Simulation summary

We ran DFT-PBEsol on Ti2MnPt2CuSn2 [P-4m2] and found that its average DOS within approximately ±0.2 eV of the Fermi level is 0.624 states/eV per atom, its spin polarization near the Fermi level is -26.14 %, its G_Hill is 47.34 GPa, its Hill Young's modulus E_H is 128.1 GPa, its single-crystal elastic constant C11 is 207.7 GPa and its single-crystal elastic constant C12 is 106.3 GPa. We ran DFT-PBEsol on VCu3 [P4/mmm] and found that its average DOS within approximately ±0.2 eV of the Fermi level is 0.732 states/eV per atom and its Fermi-surface average of v_F is 3.671 10⁵ m/s. When NbWMoSe6 [Cm] (-2% biaxial strain in the (010) plane) is calculated with rVV10, the average DOS within approximately ±0.2 eV of the Fermi level is 0.443 states/eV per atom, the strain energy is 6.369 meV/atom and the mean biaxial stress (tension positive) is -2.454 GPa. We ran DFT-r2SCAN on HfNb3Si2Ge2 [Pm] and found that its average DOS within approximately ±0.2 eV of the Fermi level is 0.524 states/eV per atom. We ran r2SCAN+SOC on MgVRh4Ga2 [P4/mmm] and found that its average DOS within approximately ±0.2 eV of the Fermi level is 0.461 states/eV per atom, its max. atomic spin moment m_s is 1.000 μ_B and its max. abs. orbital moment on a single atom is 0.005 μ_B. When hcp Pt [P63/mmc] is calculated with DFT-HSE06 (remark: doubtful), the average DOS within approximately ±0.2 eV of the Fermi level is 1.058 states/eV per atom. We ran MS-PBEl on HfN [P63/mmc] (-2.25% uniaxial strain along [0001]) and found that its average DOS within approximately ±0.2 eV of the Fermi level is 0.229 states/eV per atom, its strain energy is 10.32 meV/atom and its σ (uniaxial, tension positive) is -12.64 GPa. We ran DFT-PBEsol on Ag3Sn [P63/mmc] and found that its average DOS within approximately ±0.2 eV of the Fermi level is 0.260 states/eV per atom and its ΔE (vs. Pmmn phase) is 8.39 meV/atom.